First-principles data

r2SCAN run on Cr₇Pb in I4/mmm, #139 (remark: doubtful: it relaxed to a cell whose proportions differ from the given one's by over 8%) finished: frequency of the lowest Γ-point optical mode (negative values denote imaginary frequencies) = 96.59 cm-1
SevenNet-0 (machine-learned potential) run on In₅N₂Sb₃ in Immm, #71 finished: frequency of the lowest Γ-point optical mode (negative values denote imaginary frequencies) = -287.0 cm-1
BEEF-vdW run on Rb₂CdPbTe₄ in I4̄2m, #121 finished: frequency of the lowest Γ-point optical mode (negative values denote imaginary frequencies) = 32.85 cm-1
EAM (force field) run on Co₆Ag₂FeNi in Amm2, #38 finished: frequency of the lowest Γ-point optical mode (negative values denote imaginary frequencies) = 40.83 cm-1
PET-OMAD-S (machine-learned potential) run on AuCuSnTe₃ in P2₁/m, #11 finished: frequency of the lowest Γ-point optical mode (negative values denote imaginary frequencies) = 23.42 cm-1
WC run on AuSb₃O₆ in P2/m, #10 finished: frequency of the lowest Γ-point optical mode (negative values denote imaginary frequencies) = 26.31 cm-1
HSE06 run on HfAl₈ in I4/mmm, #139 finished: frequency of the lowest Γ-point optical mode (negative values denote imaginary frequencies) = 120.3 cm-1
r2SCAN run on BaAu₂HfSe₄ in I222, #23 finished: frequency of the lowest Γ-point optical mode (negative values denote imaginary frequencies) = 28.55 cm-1
SevenNet-l3i5 (machine-learned potential) run on zinc metasilicate in R32, #155 finished: frequency of the lowest Γ-point optical mode (negative values denote imaginary frequencies) = 70.87 cm-1
HSE06+D3(BJ) run on C₈H₆Se₂ in P2₁/c, #14, at 1.5 gigapascals finished: frequency of the lowest Γ-point optical mode (negative values denote imaginary frequencies) = 41.29 cm-1
PET-OMat-S (machine-learned potential) run on Ir3Pd in Pmmn finished: frequency of the lowest Γ-point optical mode (negative values denote imaginary frequencies) = 87.11 cm-1
optPBE-vdW run on Rb₂ZnCl₂Br₂ in I4/mmm, #139 finished: frequency of the lowest Γ-point optical mode (negative values denote imaginary frequencies) = 26.17 cm-1